DFT (r2SCAN) predicts that LuOF [R-3m] has a mass per unit volume of 9.30 g/cm3, an E_hull (compound itself excluded from the hull) of 14 meV atom⁻¹ and a crystal binding energy relative to isolated atoms of 6.77 eV per atom.
DFT (r2SCAN) gives xenotime-type scandium orthoarsenate a mass per unit volume of 4.41 g/cm3, an E_hull (compound itself excluded from the hull) of -117 meV atom⁻¹ and a crystal binding energy relative to isolated atoms of 5.51 eV per atom.
r²SCAN+rVV10 predicts that cubic Sr3SnS4 [Pm-3m] has a cell volume per atom of 26.5 A^3/atom.
r²SCAN+rVV10 gives monoclinic AlSCl [P2_1/c] a mass per unit volume of 2.22 g/cm3, an E_hull (compound itself excluded from the hull) of 13 meV atom⁻¹ and a crystal binding energy relative to isolated atoms of 4.22 eV per atom. When AlSCl (orthorhombic) is measured, the density is 1.87 g/cm³.
DFT (r2SCAN) gives Ta2NiH [C2/m] a cell volume per atom of 12.1 A^3/atom.
DFT (r2SCAN) gives BeHfF6 [Cmcm] a ΔHf of -3.84 eV per atom.
r²SCAN's bands fitted to HSE06's (with spin-orbit coupling) predicts that 2H-LiNbS2 (temperature: 300, bands: hse06, carriers: holes, doping: 19) has an energy gap Eg of the band structure used, at the HSE06+SOC level of 1.14 eV.
DFT (r2SCAN) predicts that cubic LiZn2 [Fd-3m] has a net magnetization of 0.00 Bohr magnetons per atom.
DFT (r2SCAN) predicts that orthorhombic Al2TaO4(PO4) [P222_1] has an ε∞ of 2.34.
DFT (r2SCAN) gives monoclinic Li6O2(O2) [C2/m] a calculated minimum vertical gap between the valence and conduction bands of 4.56 eV.
r²SCAN+rVV10 gives AgBiSn3Te5 [R3m] a mass per unit volume of 7.06 g/cm3, an E_hull (compound itself excluded from the hull) of 16 meV atom⁻¹ and a crystal binding energy relative to isolated atoms of 3.10 eV per atom.
PBEsol, from the optical spectrum gives monoclinic MgHf3S6 [C2/m] (wavelength: 633, thickness: 10) an intraband plasma frequency of 3.94 eV.
r²SCAN+rVV10 predicts that ScInS2 [R-3m] has a calculated bandgap of 0.55 eV.
DFT (r2SCAN) gives LiVO3 [R3c] (gap: own, wavelength: 589, thickness: 500) a calculated energy of the absorption threshold above the fundamental gap of 0.29 eV, a difference in optical absorption threshold between polarizations of 0.00 eV, an optical absorption coefficient α at 589 nm of 0.00 per μm, a maximum theoretical power conversion efficiency (PCE) of a solar absorber layer 500 nm thick of 4.0 %, a refractive index at 589 nm of 2.82 and an optical anisotropy Δn (589 nm) of 0.500.
phonons alone in r²SCAN, at 300 K gives Ti2InC MAX phase a mean free path of conduction electrons at 300 K with the r2SCAN meta-GGA of 18.3 nm.
the Bethe-Salpeter equation (on r²SCAN's bands, from G0W0's gap) gives hexagonal CsYO2 [P6_3/mmc] a calculated first bright exciton energy (based on the G0W0 gap) of 4.88 eV.
r²SCAN+rVV10 predicts that rhombohedral Cs3Zr4Se8 [R3m] has an ωp,mid/ωp,min of 11.9.
DFT (r2SCAN) gives SrBON [P21/c] an average electron effective mass of 0.65 m_e.
r²SCAN+rVV10 gives orthorhombic Y3Pb2Ge3 [Cmcm] a ħω_p (largest principal component) of 5.08 eV and a ħω_p,max − ħω_p,min of 3.33 eV.
DFT (r2SCAN) predicts that cubic Zr6AuIn [Fm-3m] has a net magnetization of 0.00 Bohr magnetons per atom.
DFT (r2SCAN) gives NaSb [P4/mmm] a net magnetization of 0.00 Bohr magnetons per atom.
optB86b-vdW predicts that trigonal PdPtHfS6 [P3m1] has a mass per unit volume of 6.34 g/cm3 and an E_hull (compound itself excluded from the hull) of 38 meV atom⁻¹.
PBE against the same structure predicts that β-lithium alanate (compare: structure) has an E_PBE − E_PBE(lower structure in the trial's report) of 27 meV atom⁻¹.
r²SCAN, for the best-conducting or the mean polarisation gives In3SiTe2 [P-3m1] a lowest plasmon energy (best-conducting or mean polarization) of 14.08 eV.
hybrid DFT (HSE06) predicts that Li3BrF6 [Cm] has a ΔHf of -2.12 eV per atom.
DFT (r2SCAN) predicts that LaMg2In [Fm-3m] has a mass per unit volume of 5.00 g/cm3, an E_hull (compound itself excluded from the hull) of 145 meV atom⁻¹, a crystal binding energy relative to isolated atoms of 2.70 eV per atom and a total density of states (TDOS) at EF of 0.39 per eV per atom.
hybrid DFT (HSE06) gives AsSeI [Pnma] a calculated minimum vertical gap between the valence and conduction bands of 1.77 eV.
DFT (r2SCAN) predicts that Rb2SnP2 [Ibam] has a cell volume per atom of 34.3 A^3/atom.
HSE06+D3 gives trigonal ordered In0.75Ga0.25Te [P3m1] a calculated bandgap of 0.64 eV.
DFT (r2SCAN) gives orthorhombic CaMg2Rh [Cmcm] a hyperbolic bandwidth of 0.00 eV, a chroma in the L*a*b* color space of 3, a lightness index L* of 82, an a* (+ red, − green) of 0.00, a b* of 3 and a lowest principal plasma energy of 3.98 eV.
PET-OMAD, Reuss's bound at 300 K (on a structure that the potential relaxed and DFT didn't) gives CaOsGeSi [Cmcm] a MLIP-predicted bulk modulus (Reuss average) at 300 K of 89 GPa.
DFT (r2SCAN) gives WOsPt [Ama2] a ΔHf of -0.14 eV per atom.